Computed values

compound	system	theory	remark	result
an isolated pair of neutral As and Cs atoms	lowest electronic state found, relative to the separate atoms	scalar-relativistic CCSD(T)	not checked against measurements	V(r = 0.7 Å) 886.4 eV; V(r = 0.8 Å) 538.6 eV; V(r = 0.9 Å) 335.8 eV; V(r = 1 Å) 218.1 eV; V(r = 1.1 Å) 146.5 eV; V(r = 1.2 Å) 100.3 eV
an isolated pair of neutral Zn and Y atoms	lowest electronic state found, relative to the separate atoms	scalar-relativistic ωB97M-V	not checked against measurements	V(r = 0.6 Å) 1042.9 eV; V(r = 0.7 Å) 571.0 eV; V(r = 0.8 Å) 330.5 eV; V(r = 0.9 Å) 202.4 eV; V(r = 1 Å) 129.2 eV; V(r = 1.1 Å) 84.66 eV
single gas-phase pair of neutral V and Ni atoms	lowest-energy electronic solution found, vs. two non-interacting atoms	scalar-relativistic LDA	not checked against measurements	V(r = 0.2 Å) 11708.4 eV; V(r = 0.25 Å) 7098.3 eV; V(r = 0.3 Å) 4553.4 eV; V(r = 0.35 Å) 3083.2 eV; V(r = 0.4 Å) 2185.7 eV; V(r = 0.45 Å) 1566.6 eV
single gas-phase pair of neutral Ba and Hf atoms	lowest-energy electronic solution found, vs. two non-interacting atoms	scalar-relativistic MP2	not checked against measurements; lacks spin-orbit coupling, which matters here	V(r = 1.8 Å) 12.34 eV; V(r = 2 Å) 4.888 eV; V(r = 2.2 Å) 2.069 eV; V(r = 2.4 Å) 0.938 eV; V(r = 2.6 Å) 0.249 eV